Simulation summary

Crystal  Symmetry  Case  Theory  Remark  Result
ordered CaCd0.5Zn0.5Se2  #121  -  r²SCAN  -  directional harmonic mean hole mass ⟨1/mh*⟩⁻¹ 1.667 m_e
ordered Ba0.5Sr0.5AuSCl  #99  -  TM  doubtful  directional harmonic mean hole mass ⟨1/mh*⟩⁻¹ 3.774 m_e
Cu2CdSiTe4  #40  under +6.75% shear between [100] and [010]  PBEsol+D3(BJ)  -  directional harmonic mean hole mass ⟨1/mh*⟩⁻¹ 0.163 m_e
C5FeO5  #15  -  LDA+U  doubtful  directional harmonic mean hole mass ⟨1/mh*⟩⁻¹ 6.041 m_e
C8H4N2S2  P21/c  at 4 GPa  SG4  -  directional harmonic mean hole mass ⟨1/mh*⟩⁻¹ 1.847 m_e
Ba4CuAuSb2  #123  -  rSCAN  -  directional harmonic mean hole mass ⟨1/mh*⟩⁻¹ 0.167 m_e
InSnO3  P-31m  -  PBEsol  -  directional harmonic mean hole mass ⟨1/mh*⟩⁻¹ 0.780 m_e; G_VRH 28.51 GPa; Hill-averaged Young's modulus 77.07 GPa; elastic constant C11 161.0 GPa; elastic constant C12 67.58 GPa
CH4N2O  #18  pressurized to 2 GPa  vdW-DF3-opt2  -  directional harmonic mean hole mass ⟨1/mh*⟩⁻¹ 3.593 m_e
rutile SnO2  #136  -  GLLB-SC  -  directional harmonic mean hole mass ⟨1/mh*⟩⁻¹ 1.775 m_e
Na3LaAs2  #164  -  LDA  -  directional harmonic mean hole mass ⟨1/mh*⟩⁻¹ 0.649 m_e
RbTaP2O8  #12  +1.5% uniaxial deformation along [001], cell otherwise fixed  r²SCAN  doubtful  directional harmonic mean hole mass ⟨1/mh*⟩⁻¹ 3.674 m_e
ordered TiSi0.5Ge0.5O4  #51  -  r²SCAN  -  directional harmonic mean hole mass ⟨1/mh*⟩⁻¹ 1.751 m_e
Li2TeBr6  #148  -  TM  -  directional harmonic mean hole mass ⟨1/mh*⟩⁻¹ 1.862 m_e
AsCl5  #12  pressurized to 0.5 GPa  TASK  doubtful  directional harmonic mean hole mass ⟨1/mh*⟩⁻¹ 1.490 m_e
CoAlCl6  #15  -  optB88-vdW  doubtful  directional harmonic mean hole mass ⟨1/mh*⟩⁻¹ 8.206 m_e
Zn3SiSe2F6  #164  -  LDA  -  directional harmonic mean hole mass ⟨1/mh*⟩⁻¹ 2.683 m_e
Pb4Cd2O4BrCl3  P1  -  LDA  -  directional harmonic mean hole mass ⟨1/mh*⟩⁻¹ 1.213 m_e
Xe  #194  -  r²SCAN+D3(BJ)  -  directional harmonic mean hole mass ⟨1/mh*⟩⁻¹ 1.666 m_e
ordered Mg0.4Hg0.2Zn0.4S  #119  lattice parameters set to Mg2HgZn2Se5 values  r²SCAN+D4  -  directional harmonic mean hole mass ⟨1/mh*⟩⁻¹ 0.609 m_e
ordered BeCd0.5Hg0.5Se2  #121  -  mTASK  -  directional harmonic mean hole mass ⟨1/mh*⟩⁻¹ 0.353 m_e
SiBr4  #217  -  TASK  -  directional harmonic mean hole mass ⟨1/mh*⟩⁻¹ 2.361 m_e
KAgCrO4  I-4  -  r²SCAN  doubtful: it relaxed to a cell whose proportions differ from the given one's by over 8%  directional harmonic mean hole mass ⟨1/mh*⟩⁻¹ 4.151 m_e
C8H18N2O4  C2/m  -  r²SCAN+D3(BJ)  doubtful  directional harmonic mean hole mass ⟨1/mh*⟩⁻¹ 3.756 m_e
Ag3PS4  #31  -3.6% strain applied along the [010] axis  r²SCAN  doubtful  directional harmonic mean hole mass ⟨1/mh*⟩⁻¹ 0.828 m_e